First-principles data

When Mg2SiSeS3 (space group P1, triclinic) is calculated with PET-OMAD-S (machine-learned potential), the bulk modulus is 36 GPa.
We ran DFT (PBEsol) on ZrTaRu2 (space group P4/mmm) and found that its energy of formation is -0.5 eV per atom.
We ran HSEsol on GaNbO4 (space group I-4, tetragonal) and found that its computed smallest direct gap is 6.638 eV.
We ran HSE06 hybrid DFT on MgScInAl (space group Pmmm, orthorhombic) and found that its energy of formation is -0.4 eV per atom.